DFT results

vdW-DF-cx gives GdSI (Pmmn) a maximum atomic magnetic moment μ_max of 6.88 Bohr magnetons, a magnetization of 0.00 T and an E(lowest non-FM order) − E(FM) of -6 meV per magnetic atom. DFT-r2SCAN predicts that Ti4SiB7 (Pmmm) (remark: the magnetic order is undecided) has a maximum atomic magnetic moment μ_max of 0.17 Bohr magnetons, a magnetization of 0.00 T, a modulus of the electron spin polarization P(E_F) of 0.00 % and an E(lowest non-FM order) − E(FM) of -1 meV per magnetic atom. DFT-r2SCAN predicts that CsCeZnS3 (Cmcm) has a maximum atomic magnetic moment μ_max of 1.00 Bohr magnetons, a magnetization of 0.00 T and an E(lowest non-FM order) − E(FM) of -1 meV per magnetic atom. DFT-PBEsol predicts that RhZr24O47 (P1) has a maximum atomic magnetic moment μ_max of 0.24 Bohr magnetons and a magnetization of 0.01 T. DFT-r2SCAN gives CsTa6Si6N15F (P-6) a maximum atomic magnetic moment μ_max of 0.10 Bohr magnetons, a magnetization of 0.06 T and a modulus of the electron spin polarization P(E_F) of 68 %. DFT-r2SCAN gives BaIrO4 (P-1) (remark: the magnetic order is undecided) a maximum atomic magnetic moment μ_max of 0.32 Bohr magnetons, a magnetization of 0.00 T and an E(lowest non-FM order) − E(FM) of -1 meV per magnetic atom. DFT-r2SCAN predicts that Ge3Mo4N3 (P6_3/mcm) has a maximum atomic magnetic moment μ_max of 0.73 Bohr magnetons, a magnetization of 0.00 T, a modulus of the electron spin polarization P(E_F) of 0.00 % and an E(lowest non-FM order) − E(FM) of -32.7 meV per magnetic atom. DFT-r2SCAN predicts that Fe4Ga (I4/m) has a maximum atomic magnetic moment μ_max of 2.73 Bohr magnetons, a magnetization of 1.99 T, a modulus of the electron spin polarization P(E_F) of 48 % and an E(lowest non-FM order) − E(FM) of 176 meV per magnetic atom. DFT-r2SCAN gives Li2Fe3Ni18B6 (R-3m) a maximum atomic magnetic moment μ_max of 3.11 Bohr magnetons, a magnetization of 0.52 T, a modulus of the electron spin polarization P(E_F) of 23 % and an E(lowest non-FM order) − E(FM) of 32 meV per magnetic atom. r²SCANh predicts that Ca2ZnMn2(CN2)5 (C2/m) has a maximum atomic magnetic moment μ_max of 4.23 Bohr magnetons, a magnetization of 0.00 T and an E(lowest non-FM order) − E(FM) of -22 meV per magnetic atom. DFT-r2SCAN gives TaCrMnSi6 (I4mm) a maximum atomic magnetic moment μ_max of 1.50 Bohr magnetons, a magnetization of 0.00 T, a modulus of the electron spin polarization P(E_F) of 0.00 % and an E(lowest non-FM order) − E(FM) of -7 meV per magnetic atom. DFT-r2SCAN gives VIr2Pt6 (P-31m) a maximum atomic magnetic moment μ_max of 0.78 Bohr magnetons, a magnetization of 0.00 T and a modulus of the electron spin polarization P(E_F) of 4 %. r²SCAN+U predicts that CaTiV2O7 (Pnma) has a maximum atomic magnetic moment μ_max of 0.71 Bohr magnetons, a magnetization of 0.00 T and an E(lowest non-FM order) − E(FM) of -1 meV per magnetic atom. DFT-r2SCAN gives Ag7CmTiV7O8F32 (P1) (remark: the magnetic order is undecided) a maximum atomic magnetic moment μ_max of 6.36 Bohr magnetons, a magnetization of 0.12 T and an E(lowest non-FM order) − E(FM) of 0.0 meV per magnetic atom. DFT-r2SCAN predicts that LiGdMgN2 (P3m1) (remark: the magnetic order is undecided) has a maximum atomic magnetic moment μ_max of 6.89 Bohr magnetons, a magnetization of 1.32 T and an E(lowest non-FM order) − E(FM) of 0.0 meV per magnetic atom. r²SCAN+U gives TiVO4 (C2/m) a maximum atomic magnetic moment μ_max of 0.79 Bohr magnetons and an E(lowest non-FM order) − E(FM) of 2 meV per magnetic atom. DFT-r2SCAN gives Co2Ni2Ga (I4/mmm) a maximum atomic magnetic moment μ_max of 2.06 Bohr magnetons, a magnetization of 0.00 T, a modulus of the electron spin polarization P(E_F) of 0.00 % and an E(lowest non-FM order) − E(FM) of -11.7 meV per magnetic atom. DFT-PBEsol gives Nb2WRe5N12 (P321) a maximum atomic magnetic moment μ_max of 0.56 Bohr magnetons, a magnetization of 0.15 T, a modulus of the electron spin polarization P(E_F) of 87 % and an E(lowest non-FM order) − E(FM) of 6 meV per magnetic atom. r²SCAN+U gives NiSnO3 (R-3) a maximum atomic magnetic moment μ_max of 1.71 Bohr magnetons, a magnetization of 0.00 T and an E(lowest non-FM order) − E(FM) of -2 meV per magnetic atom. DFT-r2SCAN predicts that V9Te8 (P3m1) has a maximum atomic magnetic moment μ_max of 2.62 Bohr magnetons and a magnetization of 0.15 T. DFT-r2SCAN predicts that Ag12Cu4TeBr15 (I-43m) has a maximum atomic magnetic moment μ_max of 0.14 Bohr magnetons, a magnetization of 0.01 T, a modulus of the electron spin polarization P(E_F) of 84 % and an E(lowest non-FM order) − E(FM) of 6 meV per magnetic atom. DFT-r2SCAN gives MoNiP6 (C2/m) (remark: the magnetic order is undecided) a maximum atomic magnetic moment μ_max of 1.26 Bohr magnetons, a magnetization of 0.17 T and a modulus of the electron spin polarization P(E_F) of 76 %. r²SCAN+rVV10 predicts that Ti3Te2 (I4/mmm) has a maximum atomic magnetic moment μ_max of 0.94 Bohr magnetons, a magnetization of 0.00 T, a modulus of the electron spin polarization P(E_F) of 0.00 % and an E(lowest non-FM order) − E(FM) of -46 meV per magnetic atom. DFT-r2SCAN predicts that Ni8OSe15 (P1) has a maximum atomic magnetic moment μ_max of 1.27 Bohr magnetons and a magnetization of 0.00 T. DFT-r2SCAN gives Hf2Ru5Ga2 (P3m1) (remark: the magnetic order is undecided) a maximum atomic magnetic moment μ_max of 0.58 Bohr magnetons, a magnetization of 0.00 T, a modulus of the electron spin polarization P(E_F) of 0.00 % and an E(lowest non-FM order) − E(FM) of -1 meV per magnetic atom. DFT-r2SCAN predicts that PdAlF6 (P-1) (remark: the magnetic order is undecided) has a maximum atomic magnetic moment μ_max of 0.65 Bohr magnetons, a magnetization of 0.00 T and an E(lowest non-FM order) − E(FM) of 0.0 meV per magnetic atom. DFT-r2SCAN gives Sc17TaMo2TcO36 (P1) (remark: the magnetic order is undecided) a maximum atomic magnetic moment μ_max of 1.66 Bohr magnetons, a magnetization of 0.05 T and an E(lowest non-FM order) − E(FM) of 0.0 meV per magnetic atom. DFT-r2SCAN gives Ni2RuRe3O12 (Cmmm) a maximum atomic magnetic moment μ_max of 1.57 Bohr magnetons, a magnetization of 0.18 T, a modulus of the electron spin polarization P(E_F) of 100 % and an E(lowest non-FM order) − E(FM) of 18 meV per magnetic atom. r²SCANh predicts that Y8PdIn7O24 (P-1) has a maximum atomic magnetic moment μ_max of 0.57 Bohr magnetons, a magnetization of 0.00 T and an E(lowest non-FM order) − E(FM) of -1 meV per magnetic atom. r²SCAN+U gives MnAs2O6 (P-31m) a maximum atomic magnetic moment μ_max of 4.34 Bohr magnetons, a magnetization of 0.00 T and an E(lowest non-FM order) − E(FM) of -4 meV per magnetic atom. r²SCAN+U gives Mn8Sb16O33 (P1) a maximum atomic magnetic moment μ_max of 4.21 Bohr magnetons, a magnetization of 0.00 T and an E(lowest non-FM order) − E(FM) of -25 meV per magnetic atom. DFT-r2SCAN gives Ag8MgAl7O16 (C2/m) (remark: the magnetic order is undecided) a maximum atomic magnetic moment μ_max of 0.07 Bohr magnetons, a magnetization of 0.03 T, a modulus of the electron spin polarization P(E_F) of 45 % and an E(lowest non-FM order) − E(FM) of 1 meV per magnetic atom.